First-principles data

Within rev-vdW-DF2, the band of the O-H stretch of OH bonded to Si (2 modes per cell) at the reacting site before the step O-H* + HfCp(NMe2)3 → O-Hf(C5H5)(NMe2)2* + HNMe2 on α-cristobalite SiO2(101) with 4.9 single silanols per nm² (1.6 nm² cell) is found to have a d<sub>avg</sub> of the bonds involved in the stretching mode of 0.976 Å. The band of the less bonded N-H stretch of hydrogen-bonded NH2 bonded to Mo and Si (one mode per cell) at the reacting site after the step Mo(CO)6 → Mo(CO)5* + CO on β-Si<sub>3</sub>N<sub>4</sub>(0001) with surface densities of 6.0 nm⁻² for NH<sub>2</sub> and 6.0 nm⁻² for NH (1.5 nm² cell) was studied in DFT-PBEsol (remark: the product may have lower forms), where its d<sub>avg</sub> of the bonds involved in the stretching mode equals 1.035 Å. Within DFT-PBEsol, the band of the Ge-Cl stretch of Cl bonded to Ge (one mode per cell) at the reacting site before the step Cl* + H* → HCl(g) (with one atom from each of two neighbouring top atoms that aren't dimerised (GeH-Cl and GeH-H); each site atom also has an outer H) on otherwise H-terminated Si(001)-2×1 (2.4 nm² cell) is found to have a d<sub>avg</sub> of the bonds involved in the stretching mode of 2.189 Å.